With RPBE//r2SCAN+rVV10, we obtain for 1,2-ethanedithiol adsorbed on bare Cu(111) surface (0.88 nm² cell) (remark: not checked against measurements) an adsorption energy for molecular (undissociated) adsorption, negative if favourable of 0.28 eV.

Calculations on 1,2-ethanedithiol adsorbed on amorphous Si3N4 with 4.3 NH2 and 4.3 NH per nm² (1.16 nm² cell) with r2SCAN+rVV10 (remark: not checked against measurements; one patch of a glass that a learned potential made; the slab has a lower form) yield an adsorption energy for molecular (undissociated) adsorption, negative if favourable of -0.80 eV.

Calculations on isopropoxodimethylaluminium adsorbed on amorphous HfO2 surface with an OH density of 6.7 nm⁻² (1.19 nm² cell) with optB88-vdW//r2SCAN+rVV10 (remark: not checked against measurements; includes a rearrangement of the surface; one patch of a glass that a learned potential made) yield an adsorption energy for molecular (undissociated) adsorption, negative if favourable of -2.66 eV.

With optB88-vdW//r2SCAN+rVV10, we obtain for Mo(CO)6 adsorbed on Mo(110), with half a layer of O in threefold hollows (2×1) (1.12 nm² cell) (remark: not checked against measurements) an adsorption energy for molecular (undissociated) adsorption, negative if favourable of -0.56 eV.

With ωB97M-V//r2SCAN+rVV10, we obtain for MoO2Cl2 adsorbed on a full inhibitor layer of butanoic acid (bound by nPrCOOH + OH* → C4H7O2* + H2O; 3.4 per nm²), less one molecule per cell, on amorphous SiO2 surface with an OH density of 4.1 nm⁻² (1.45 nm² cell) (remark: not checked against measurements; one patch of a glass that a learned potential made; the slab has a lower form) an adsorption energy for molecular (undissociated) adsorption, negative if favourable of -0.79 eV.

With r2SCAN+rVV10, we obtain for tetrakis(dimethylamido)hafnium adsorbed on a full inhibitor layer of acetylacetone (enol) (bound by Hacac → C5H7O2* + ½ H2; 2.7 per nm²) on bare W(110) (1.48 nm² cell) (remark: not checked against measurements) an adsorption energy for molecular (undissociated) adsorption, negative if favourable of -0.78 eV.

Calculations on butanal adsorbed on Si(100)-(2×1):H with one H per dimer atom (1.18 nm² cell) with rev-vdW-DF2//r2SCAN+rVV10 (remark: not checked against measurements) yield an adsorption energy for molecular (undissociated) adsorption, negative if favourable of -0.33 eV.

Calculations on tricarbonyl(cycloheptatriene)molybdenum adsorbed on a full inhibitor layer of (dimethylamino)trimethylsilane (bound by SiMe3(NMe2) + H* → SiC3H9* + C2H7N; 2.7 per nm²) on amorphous Al2O3 surface with an OH density of 7.2 nm⁻² (1.11 nm² cell) with ωB97M-V//r2SCAN+rVV10 (remark: not checked against measurements; one patch of a glass that a learned potential made; the slab has a lower form) yield an adsorption energy for molecular (undissociated) adsorption, negative if favourable of -0.89 eV.